Calculated properties

We ran HSE06@PBE on a free-standing 2D crystal of Sb<sub>2</sub>Te<sub>3</sub> and found that its theoretical E<sub>g</sub> is 1.03 eV. When WO<sub>2</sub> (tungsten oxide) (P4<sub>2</sub>/mnm) (in the unit cell of GeO<sub>2</sub>) is calculated with HSEsol, the theoretical E<sub>g</sub> is 0.00 eV.